atomic hydrogen on the cobalt/silicon-terminated (100) face of CoSi precovered with silicon at 13.7 atoms/nm², supercell area of 1.17 nm²; RPBE//rev-vdW-DF2 (remark: the same calculation in rev-vdW-DF2 missed its lab check on clean surfaces); formation energy relative to H2(g) -0.48 eV; shift in adsorption energy vs. the clean surface (positive if weaker) -0.36 eV
pristine RuAl(110), C atom (in C8H12Pt; bonded to 2 H and Pt, and to Ru of the surface) of reacted Pt(MeCp)Me3 (split into C8H12Pt (on Al and Ru), CH3 (on Al and Ru) and H (on Ru)), adsorption density 1.00 nm⁻²; r²SCAN+rVV10 (remark: other products may be lower); r(C-H) 1.09 angstrom; r(C-Pt) 1.98 angstrom; length of the C-Ru bond to the substrate 2.09 angstrom; height above the topmost non-hydrogen atom of the adsorbate-free surface 2.3 angstrom
fragmentation of an isolated CH2FCN molecule into CH2F⁻ and CN upon electron attachment, parent molecule: fluoroacetonitrile; PBE0-D3(BJ)//ωB97X-D3(BJ) (remark: not checked against measurements); thermodynamic threshold (T = 0 K) 5.04 eV
gas-phase ligand exchange between Ni(CH2CHCH2)2 and Si2H6 to form NiH(CH2CHCH2) and CH2CHCH2SiH2SiH3; r²SCAN-D4//ωB97X-D3(BJ) (remark: not checked against measurements; the saddle lies below the separated products); enthalpy of the singlet transition state relative to the separated reactants at 298 K 49.2 kJ mol⁻¹
amorphous oxide of In and Zn in the atomic ratio 1:1, O atom (bonded to 1 In and 3 Zn; 3.25 Å from the defect) at interstitial H (charge +1; as a hydroxyl; nearest metals Zn at 2.5 Å, Zn at 2.5 Å, In at 2.8 Å, In at 2.9 Å and In at 3.1 Å); r2SCAN meta-GGA (remark: not checked against measurements; a learned potential made the glass; without the cell's charged background, about 0.2 eV higher per unit of positive charge; with the core hole its sign may differ); O 1s binding energy shift in the initial-state approximation, relative to the O mean in the pristine film 0.13 eV; defect-induced initial-state shift in the O 1s binding energy of the same atom 0.12 eV
WSe2 (2H polytype, P63/mmc) containing 5.0×10²⁰ V atoms per cm³ on 3.12% of its W lattice sites, layered crystal in bulk form, neutral dopant superlattice, r2SCAN+rVV10 cell parameters of the undoped host, SOC excluded; r²SCAN on r²SCAN+rVV10 geometries (remark: the same calculation in HSE06 missed its lab check); rigid-band c-axis hole optical mass of the dopant-free host at the same carrier concentration 1.22 m₀; m*_opt ⊥ c (rigid-band model of the undoped host at the same hole density) 0.778 m₀
short-circuited SrNbO3(001)/wurtzite AlN(0001)/SrNbO3(001) capacitor with NbO2-terminated electrodes, 8 cation planes thick, cubic perovskite SrNbO3 strained to fit the film, abrupt single-domain model, planes counted from the interface that the polarization points away from; r²SCAN+rVV10 (remark: not checked against measurements; the electrode is strained by up to 5.7%; an electrode reconstructed); local density of states at the Fermi energy in cation plane 7 0.0017 per eV per cation; local density of states at the Fermi energy in cation plane 8 0.0091 per eV per cation
polar orthorhombic (Pca21) ZrO2 with Ca on 3.12% of the cation sites and Ta on 6.25% of the cation sites, stress-free, one quasi-random Zr29Ta2CaO64 cell; r²SCAN+rVV10; effective CN of Ta 6.6; average bond length lav of Ta 2.047 angstrom; effective CN of Zr 6.7; average bond length lav of Zr 2.144 angstrom; effective CN of Ca 6.8; average bond length lav of Ca 2.302 angstrom
amorphous Al2O3 on amorphous InGa3Zn2O8, O atom (bonded to 3 Al at 1.77 to 1.87 Å; 2.4 Å from the defect's centre; 5.3 Å into the amorphous Al2O3 from the interface) at an O vacancy (charge 0; 5.2 Å into the amorphous Al2O3 from the interface) in a stack; PBEsol ΔSCF on HSE06 geometries (remark: atoms' shifts narrowly missed their lab check; one small model of the interface); change in the same atom's O 1s binding energy on introducing the defect -0.02 eV; O 1s initial-state shift referenced to the same atom without the defect 0.35 eV; final-state term of ΔEB(O 1s) relative to the same atom in the defect-free model -0.37 eV
amorphous oxide of In and Ga in the atomic ratio 3:1, O atom (bonded to 3 In at 2.07 to 2.26 Å), defect-free, melt-quenched sample 2; r²SCAN with semicore states (remark: such values missed their lab check; a learned potential made the glass); nuclear quadrupole coupling constant C_Q of ¹⁷O 2.46 MHz
GeH4 + SiH4 → GeH3SiH3 + H2 (silylation, gas phase); ωB97M-V//ωB97X-D3(BJ); Eckart κ(T) for the highest transition state at T = 100 °C 20; Eckart κ(T) for the highest transition state at T = 200 °C 4; Eckart κ(T) for the highest transition state at T = 300 °C 2.3; Eckart κ(T) for the highest transition state at T = 400 °C 1.8
InGaZnO4 with an amorphous structure, O atom (bonded to 2 In and 1 Ga; 2.69 Å from the defect) at an O vacancy holding one H (charge -1; as H on metal; the missing O was bonded to 1 In, 1 Ga and 1 Zn; nearest metals Ga at 1.4 Å, In at 1.7 Å, Zn at 2.2 Å, Zn at 3.3 Å and In at 3.5 Å); HSE06 on r²SCAN geometries (remark: such values missed their lab check; a learned potential made the glass; metals trap two of the electrons, and in HSE06 such forms are almost never as stable as charge +1; the sign means little, as η is near 1); nuclear quadrupole coupling constant C_Q of ¹⁷O 4.89 MHz
aqueous conversion of [Ge(C4H4O6)(OH)3(H2O)]⁻ (distorted octahedral, singlet, ligand bound by 1 alcohol O and 1 carboxyl O, protonated at alcohol O and carboxyl O) to [Ge(C4H4O6)(OH)3]⁻ (trigonal bipyramidal, singlet, ligand bound by 1 alcohol O and 1 carboxyl O, protonated at alcohol O and carboxyl O), balanced by liquid water; ligand, in any protonation state: L-tartrate; r²SCAN-D4/SMD//B3LYP-D4 with no outer waters (remark: not checked against measurements); standard free energy change ΔG° at 25 °C -15.6 kJ mol⁻¹
CO on AlN(0001) terminated by a 3:1 mix of NH2 and NH3 on the top Al atoms, associative (non-dissociative) adsorption at 1.00 nm⁻²; HSE06-D3//r²SCAN+rVV10 (remark: not checked against measurements; the slab has an unscreened polarization field); adsorption energy, negative when adsorption is favourable -0.15 eV
H-saturated Si(100)-2×1 (two H per dimer, one on each Si), band of the antisymmetric Si-Cl stretch of Cl bonded to Si (2 modes per cell) at the reacting site after the step Si-H* + SiCl4 → Si-SiCl3* + HCl, 1.2 nm² surface cell; r²SCAN+rVV10 (remark: the product may have lower forms); average length of the bonds undergoing the stretching vibration 2.047 angstrom; Cartesian spring constant between the bonded atoms along the internuclear axis 14.6 eV/Å²
hydroxylated α-cristobalite SiO2(101) (single silanols, 4.9 OH/nm²), Hf atom (bonded to 4 F, and to 2 O of the surface) of intact adsorbed HfF4, adsorption density 0.61 nm⁻²; r²SCAN ΔSCF on r²SCAN+rVV10 geometries (remark: its lab check passed, but had no case like this; its calibration, in a metal, may not carry over; less sure for a transition metal in a compound); EB(Hf 4f7/2) (adsorbate-free surface E_vac = 0, calibrated to one experimental line) 23.64 eV